First-principles data

compound	space group	method	result
La2Pd4CuAs3	P-4m2	DFT (r2SCAN)	plasma frequency ω_p 3.47 eV; rms band velocity at the Fermi level 5.01 ×10⁵ m/s; λ × ρ_0 21.2 ×10⁻¹⁶ Ω m²; plasma frequency along the direction where it is lowest 1.97 eV; Drude plasma energy (maximum over directions) 4.01 eV; ρλ product along the best axis 15.9 ×10⁻¹⁶ Ω m²
ZnIn2Ga	R3m	DFT (r2SCAN)	plasma frequency ω_p 8.60 eV; rms band velocity at the Fermi level 13.2 ×10⁵ m/s; λ × ρ_0 9.23 ×10⁻¹⁶ Ω m²; plasma frequency along the direction where it is lowest 8.10 eV; Drude plasma energy (maximum over directions) 9.52 eV; ρλ product along the best axis 7.89 ×10⁻¹⁶ Ω m²
FeCoNiGa	F-43m	DFT (r2SCAN)	plasma frequency ω_p 6.77 eV; rms band velocity at the Fermi level 6.81 ×10⁵ m/s; λ × ρ_0 9.87 ×10⁻¹⁶ Ω m²; transport spin polarization 89 %
Sr3Pd2Bi3	Cmcm	r2SCAN+rVV10	plasma frequency ω_p 2.42 eV; rms band velocity at the Fermi level 4.45 ×10⁵ m/s; λ × ρ_0 39.8 ×10⁻¹⁶ Ω m²; plasma frequency along the direction where it is lowest 1.92 eV; Drude plasma energy (maximum over directions) 3.03 eV; ρλ product along the best axis 27.4 ×10⁻¹⁶ Ω m²
EuSi6	Cmcm	DFT (r2SCAN)	plasma frequency ω_p 4.28 eV; rms band velocity at the Fermi level 6.63 ×10⁵ m/s; λ × ρ_0 19.9 ×10⁻¹⁶ Ω m²; plasma frequency along the direction where it is lowest 2.28 eV; Drude plasma energy (maximum over directions) 6.54 eV; ρλ product along the best axis 9.57 ×10⁻¹⁶ Ω m²
MgNbMn4	F-43m	DFT (r2SCAN)	plasma frequency ω_p 2.32 eV; rms band velocity at the Fermi level 2.33 ×10⁵ m/s; λ × ρ_0 23.2 ×10⁻¹⁶ Ω m²
La2CuSbS6	P2_1/c	DFT (r2SCAN)	plasma frequency ω_p 0.46 eV; rms band velocity at the Fermi level 2.06 ×10⁵ m/s; λ × ρ_0 585 ×10⁻¹⁶ Ω m²; plasma frequency along the direction where it is lowest 0.27 eV; Drude plasma energy (maximum over directions) 0.55 eV; ρλ product along the best axis 471 ×10⁻¹⁶ Ω m²
TiRh6In5	Cmmm	DFT (r2SCAN)	plasma frequency ω_p 3.52 eV; rms band velocity at the Fermi level 4.88 ×10⁵ m/s; λ × ρ_0 20.3 ×10⁻¹⁶ Ω m²; plasma frequency along the direction where it is lowest 2.71 eV; Drude plasma energy (maximum over directions) 4.66 eV; ρλ product along the best axis 11.4 ×10⁻¹⁶ Ω m²
Ni3Ir2	R-3m	DFT (r2SCAN)	plasma frequency ω_p 6.36 eV; rms band velocity at the Fermi level 4.36 ×10⁵ m/s; λ × ρ_0 6.35 ×10⁻¹⁶ Ω m²; plasma frequency along the direction where it is lowest 4.95 eV; Drude plasma energy (maximum over directions) 6.95 eV; ρλ product along the best axis 5.45 ×10⁻¹⁶ Ω m²
YMg2Ni2	I4/mmm	DFT (r2SCAN)	plasma frequency ω_p 4.88 eV; rms band velocity at the Fermi level 5.14 ×10⁵ m/s; λ × ρ_0 11.6 ×10⁻¹⁶ Ω m²; plasma frequency along the direction where it is lowest 4.71 eV; Drude plasma energy (maximum over directions) 5.21 eV; ρλ product along the best axis 10.8 ×10⁻¹⁶ Ω m²
Ti2PdN	R3m	DFT (r2SCAN)	plasma frequency ω_p 3.31 eV; rms band velocity at the Fermi level 2.64 ×10⁵ m/s; λ × ρ_0 13.0 ×10⁻¹⁶ Ω m²; plasma frequency along the direction where it is lowest 2.08 eV; Drude plasma energy (maximum over directions) 3.78 eV; ρλ product along the best axis 10.2 ×10⁻¹⁶ Ω m²
RhTi5S10	P-1	DFT (r2SCAN)	plasma frequency ω_p 1.99 eV; rms band velocity at the Fermi level 2.95 ×10⁵ m/s; λ × ρ_0 38.9 ×10⁻¹⁶ Ω m²; plasma frequency along the direction where it is lowest 1.66 eV; Drude plasma energy (maximum over directions) 2.32 eV; ρλ product along the best axis 29.8 ×10⁻¹⁶ Ω m²
Cu2RuCl6	R-3	r2SCAN+rVV10	plasma frequency ω_p 1.08 eV; rms band velocity at the Fermi level 1.36 ×10⁵ m/s; λ × ρ_0 61.9 ×10⁻¹⁶ Ω m²; plasma frequency along the direction where it is lowest 0.56 eV; Drude plasma energy (maximum over directions) 1.26 eV; ρλ product along the best axis 46.7 ×10⁻¹⁶ Ω m²
ScPt9Al2	P4/mmm	DFT (r2SCAN)	plasma frequency ω_p 3.95 eV; rms band velocity at the Fermi level 3.78 ×10⁵ m/s; λ × ρ_0 12.9 ×10⁻¹⁶ Ω m²; plasma frequency along the direction where it is lowest 3.28 eV; Drude plasma energy (maximum over directions) 4.24 eV; ρλ product along the best axis 11.3 ×10⁻¹⁶ Ω m²
NiRhSn4	P4/mmm	DFT (r2SCAN)	plasma frequency ω_p 5.27 eV; rms band velocity at the Fermi level 7.63 ×10⁵ m/s; λ × ρ_0 15.3 ×10⁻¹⁶ Ω m²; plasma frequency along the direction where it is lowest 4.62 eV; Drude plasma energy (maximum over directions) 5.56 eV; ρλ product along the best axis 13.8 ×10⁻¹⁶ Ω m²
ScNiPt2	P4/mmm	DFT (r2SCAN)	plasma frequency ω_p 4.35 eV; rms band velocity at the Fermi level 4.59 ×10⁵ m/s; λ × ρ_0 13.9 ×10⁻¹⁶ Ω m²; plasma frequency along the direction where it is lowest 3.93 eV; Drude plasma energy (maximum over directions) 4.55 eV; ρλ product along the best axis 13.0 ×10⁻¹⁶ Ω m²
ZrNi9Sn2	P4/mmm	DFT (r2SCAN)	plasma frequency ω_p 2.40 eV; rms band velocity at the Fermi level 3.14 ×10⁵ m/s; λ × ρ_0 29.9 ×10⁻¹⁶ Ω m²; plasma frequency along the direction where it is lowest 2.26 eV; Drude plasma energy (maximum over directions) 2.46 eV; ρλ product along the best axis 27.8 ×10⁻¹⁶ Ω m²
Ra2PtCmO6	Fm-3m	DFT (r2SCAN)	plasma frequency ω_p 1.35 eV; rms band velocity at the Fermi level 0.96 ×10⁵ m/s; λ × ρ_0 30.0 ×10⁻¹⁶ Ω m²; transport spin polarization 100 %
Sr4Pt3Au	Pmm2	DFT (r2SCAN)	plasma frequency ω_p 3.32 eV; rms band velocity at the Fermi level 6.43 ×10⁵ m/s; λ × ρ_0 30.3 ×10⁻¹⁶ Ω m²; plasma frequency along the direction where it is lowest 2.39 eV; Drude plasma energy (maximum over directions) 3.94 eV; ρλ product along the best axis 23.0 ×10⁻¹⁶ Ω m²
CrAl3	Pm-3m	DFT (r2SCAN)	plasma frequency ω_p 5.50 eV; rms band velocity at the Fermi level 7.37 ×10⁵ m/s; λ × ρ_0 12.9 ×10⁻¹⁶ Ω m²; transport spin polarization -15 %
PtBi2Te	R-3m	r2SCAN+rVV10	plasma frequency ω_p 7.89 eV; rms band velocity at the Fermi level 11.7 ×10⁵ m/s; λ × ρ_0 9.56 ×10⁻¹⁶ Ω m²; plasma frequency along the direction where it is lowest 7.53 eV; Drude plasma energy (maximum over directions) 8.56 eV; ρλ product along the best axis 7.92 ×10⁻¹⁶ Ω m²
Sc2RhIn8	P4/mmm	DFT (r2SCAN)	plasma frequency ω_p 4.54 eV; rms band velocity at the Fermi level 7.14 ×10⁵ m/s; λ × ρ_0 18.0 ×10⁻¹⁶ Ω m²; plasma frequency along the direction where it is lowest 3.53 eV; Drude plasma energy (maximum over directions) 4.96 eV; ρλ product along the best axis 15.4 ×10⁻¹⁶ Ω m²
ordered Ta1.5Nb0.5Mn	P4/mmm	DFT (r2SCAN)	plasma frequency ω_p 5.08 eV; rms band velocity at the Fermi level 5.81 ×10⁵ m/s; λ × ρ_0 11.5 ×10⁻¹⁶ Ω m²; plasma frequency along the direction where it is lowest 3.52 eV; Drude plasma energy (maximum over directions) 5.71 eV; ρλ product along the best axis 9.13 ×10⁻¹⁶ Ω m²
La3PdPt3	Imm2	DFT (r2SCAN)	plasma frequency ω_p 3.51 eV; rms band velocity at the Fermi level 4.23 ×10⁵ m/s; λ × ρ_0 18.4 ×10⁻¹⁶ Ω m²; plasma frequency along the direction where it is lowest 3.28 eV; Drude plasma energy (maximum over directions) 3.72 eV; ρλ product along the best axis 15.4 ×10⁻¹⁶ Ω m²